Compound  Symmetry  System  Functional  Remark  Result
RuRhPbO6  #149  at 8 gigapascals  r²SCAN  without LO-TO splitting  highest optical phonon frequency at Γ 650 1/cm
ordered GeS0.2Se0.6Te0.2  #160  -  GGA-PBEsol  doubtful: it relaxed to a cell whose proportions differ from the given one's by over 8%  elastic stiffness coefficient c13 29.60 GPa; elastic stiffness coefficient c33 56.30 GPa; elastic stiffness coefficient c44 38.52 GPa; νH 0.232; longitudinal wave velocity of the polycrystalline aggregate 3.988 km/s; shear sound speed (polycrystalline) 2.355 km/s
Ca2NH  #164  -  r²SCAN  without LO-TO splitting  highest optical phonon frequency at Γ 785 1/cm
Mn3Si  Pm-3m  -  HISS  doubtful; without LO-TO splitting  highest optical phonon frequency at Γ 241 1/cm